Computed values

Calculations on the reaction O-H* + Hf(MeCp)2Me(OMe) → O-Hf(MeCp)2Me* + MeOH (Hf(MeCp)2Me(OMe) = methoxo(methyl)bis(methylcyclopentadienyl)hafnium) at a full inhibitor layer of (dimethylamino)trimethylsilane (bound by SiMe3(NMe2) + H* → SiC3H9* + C2H7N; 2.8 per nm²) on a-SiO2 with a surface OH coverage of 4.1 per nm² (surface cell area 1.45 nm², p = 10 Pa) with transition-state theory on optB88-vdW//r2SCAN+rVV10 (remark: not checked against measurements; a higher saddle may lie on the way; one patch of a glass that a learned potential made; the slab has a lower form; with estimated vibrations) yield an Arrhenius activation energy referenced to the adsorbed state at 250 °C of 3.15 eV, a base-10 logarithm of the unimolecular rate constant from the adsorbed state in s⁻¹ at 250 °C of -20.2 and a log10 of the reactive uptake coefficient at 250 °C of -30.7.